First-principles data

Within r²SCAN+U, FrNiCoF6 (Imma) is found to have a conduction-band effective mass of 8.70 mₑ. SrPtGeO5 (C2/c) was studied in DFT (r2SCAN), where its conduction-band effective mass equals 0.87 mₑ. KNa2InCl4 (P2/m) was studied in r²SCAN+rVV10, where its conduction-band effective mass equals 0.83 mₑ. moganite (SiO2) (C2/c) was studied in DFT (r2SCAN), where its conduction-band effective mass equals 0.51 mₑ. Experimentally, SiO2 (amorphous) has an electron mass of 0.5 m_e (film, tunnelling effective mass, thermally grown thin oxide, Fowler-Nordheim tunnelling). Within r²SCAN+U, MnFeF4 (Pnc2) is found to have a conduction-band effective mass of 0.53 mₑ. Ru(CO)3(BF4)2·3H2O (R-3) was studied in r²SCAN+rVV10, where its conduction-band effective mass equals 9.20 mₑ. GaZrSbO6 (P42nm) was studied in DFT (r2SCAN), where its conduction-band effective mass equals 0.49 mₑ. KNaCdSnS4 (I-4) was studied in r²SCAN+rVV10, where its conduction-band effective mass equals 0.32 mₑ. Within DFT (r2SCAN), YAlH6 (R-3m) is found to have a conduction-band effective mass of 0.34 mₑ. KLiCdO2 (C2/m) was studied in DFT (r2SCAN), where its conduction-band effective mass equals 0.43 mₑ. Within DFT (r2SCAN), Cu3PSe3S (Cm) is found to have a conduction-band effective mass of 0.42 mₑ. K2CuBr5 (I4mm) was studied in r²SCAN+rVV10, where its conduction-band effective mass equals 0.89 mₑ. Within DFT (r2SCAN), Sr2ZnRhO6 (R-3) is found to have a conduction-band effective mass of 1.80 mₑ. silver potassium nitrate (KAg(NO3)2) (P21/c) was studied in DFT (r2SCAN), where its conduction-band effective mass equals 2.40 mₑ. Within DFT (r2SCAN), Mn2TiS4 (C2/m) is found to have a conduction-band effective mass of 0.78 mₑ. Within r²SCAN+U, Sr6AlMo3O14 (C2) is found to have a conduction-band effective mass of 1.50 mₑ.